First-principles data

Within r2SCAN + Landauer transport, Ta substituting for Ru at the Σ3 (111)[1-10] symmetric tilt grain boundary in CsCl-type RuAl (3.24 solute atoms per nm²) (remark: this method missed its lab check on pure metals' clean boundaries; may not be converged) is found to have a specific resistance added to the clean boundary's of 0.56 fΩ m², a specific resistance of 2.07 fΩ m², a mean electron reflection probability of 74.1 % and a Landauer conductance per area of 0.3589 ×10¹⁵ S/m².
Within PBEsol + Landauer transport, zinc at a Σ7 (321)[1̄11] symmetrical tilt grain boundary in face-centered cubic rhodium (substituting for Rh, 3.7 solute atoms per nm²) (remark: the same calculation in r2SCAN missed its lab check on pure metals' clean boundaries; may not be converged) is found to have a specific resistance added to the clean boundary's of -0.018 fΩ m², a specific resistance of 0.489 fΩ m², a mean electron reflection probability of 52.8 % and a Landauer conductance per area of 1.081 ×10¹⁵ S/m².
Within LAK + Landauer transport, Zn at the coherent Σ3 (112)[11̄0] twin STGB of W (bcc) (substituting for W, 8.13 solute atoms per nm²) (remark: the same calculation in r2SCAN missed its lab check on pure metals' clean boundaries; may not be converged) is found to have a specific resistance added to the clean boundary's of 0.86 fΩ m², a specific resistance of 1.96 fΩ m², a mean electron reflection probability of 59.0 % and a Landauer conductance per area of 0.3003 ×10¹⁵ S/m².
Mn replacing Sc at the Σ = 3 (112)[11̄0] symmetrical tilt grain boundary in Cu3Au-type Al₃Sc (1.22 solute atoms per nm²) was studied in LDA + Landauer transport (remark: the same calculation in r2SCAN missed its lab check on pure metals' clean boundaries; what a magnetic solute adds depends strongly on the functional; may not be converged), where its specific resistance added to the clean boundary's equals 0.17 fΩ m², its specific resistance equals 1.90 fΩ m², its mean electron reflection probability equals 51.7 % and its Landauer conductance per area equals 0.2717 ×10¹⁵ S/m².
Within PBEsol + Landauer transport, the bcc Mo Σ17(530)/[001] symmetric tilt GB with Sc solute atoms (substituting for Mo, 1.15 solute atoms per nm²) (remark: the same calculation in r2SCAN missed its lab check on pure metals' clean boundaries; may not be converged) is found to have a specific resistance added to the clean boundary's of 0.052 fΩ m², a specific resistance of 0.863 fΩ m², a mean electron reflection probability of 51.6 % and a Landauer conductance per area of 0.5983 ×10¹⁵ S/m².
Within PBEsol + Landauer transport, Ag substituting for Cu at the (112)[11̄0] symmetric tilt grain boundary in θ-CuAl₂ (1.21 solute atoms per nm²) (remark: the same calculation in r2SCAN missed its lab check on pure metals' clean boundaries; may include another fault beside the boundary; a lower structure may exist; may not be converged) is found to have a specific resistance added to the clean boundary's of 0.007 fΩ m², a specific resistance of 0.523 fΩ m², a mean electron reflection probability of 35.0 % and a Landauer conductance per area of 0.6684 ×10¹⁵ S/m².
Mg at the (213̄1) twin GB in Ru (hcp) (substituting for Ru, 1.07 solute atoms per nm²) was studied in r2SCAN + Landauer transport (remark: this method missed its lab check on pure metals' clean boundaries; may not be converged), where its specific resistance added to the clean boundary's equals 0.063 fΩ m², its specific resistance equals 0.830 fΩ m², its mean electron reflection probability equals 55.8 % and its Landauer conductance per area equals 0.6715 ×10¹⁵ S/m².
Within PBEsol + Landauer transport, Ti substituting for Al at the Σ9 (221)[1-10] symmetric tilt grain boundary in CsCl-type NiAl (1.35 solute atoms per nm²) (remark: the same calculation in r2SCAN missed its lab check on pure metals' clean boundaries; a lower structure may exist; may not be converged) is found to have a specific resistance added to the clean boundary's of 0.030 fΩ m², a specific resistance of 1.09 fΩ m², a mean electron reflection probability of 53.8 % and a Landauer conductance per area of 0.4918 ×10¹⁵ S/m².
Sn solute at the fcc Ir Σ3 (111)[11̄0] STGB (coherent twin) (substituting for Ir, 1.3 solute atoms per nm²) was studied in r2SCAN + Landauer transport (remark: this method missed its lab check on pure metals' clean boundaries; may not be converged), where its specific resistance added to the clean boundary's equals 0.101 fΩ m², its specific resistance equals 0.199 fΩ m², its mean electron reflection probability equals 27.4 % and its Landauer conductance per area equals 1.375 ×10¹⁵ S/m².
Within r2SCAN + Landauer transport, Ti at the Σ11 (332)[11̄0] symmetric tilt grain boundary in fcc Cu (substituting for Cu, 0.83 solute atoms per nm²) (remark: this method missed its lab check on pure metals' clean boundaries; may not be converged) is found to have a specific resistance added to the clean boundary's of 0.102 fΩ m², a specific resistance of 0.284 fΩ m², a mean electron reflection probability of 24.2 % and a Landauer conductance per area of 0.8503 ×10¹⁵ S/m².
Within r2SCAN + Landauer transport, a symmetric [11̄0] tilt grain boundary on the (112) plane of C11b MoSi₂ containing Ta in place of Si (1.22 solute atoms per nm²) (remark: this method missed its lab check on pure metals' clean boundaries; the functionals differ widely on the added resistance; may not be converged; sensitive to the cell, as the crystal has few channels) is found to have a specific resistance added to the clean boundary's of -1.8 fΩ m², a specific resistance of 13.0 fΩ m², a mean electron reflection probability of 62.8 % and a Landauer conductance per area of 0.04828 ×10¹⁵ S/m².
Within PBEsol + Landauer transport, Mg substituting for Ti at the (113) twin boundary in C54 TiSi2 (2.79 solute atoms per nm², with a the shortest axis and c the longest) (remark: the same calculation in r2SCAN missed its lab check on pure metals' clean boundaries; the solute changed the boundary's structure; may not be converged) is found to have a specific resistance added to the clean boundary's of 0.57 fΩ m², a specific resistance of 2.22 fΩ m², a mean electron reflection probability of 57.2 % and a Landauer conductance per area of 0.2570 ×10¹⁵ S/m².